DFT results

| Formula | Symmetry | Method | Electron effective mass [m₀] |
|---|---|---|---|
| Zn$_3$AsBrCl$_2$ | Pm, monoclinic | LDA | 0.19 |
| CdNa$_2$Br$_4$ | Cmmm, orthorhombic | r2SCAN+D4 | 0.39 |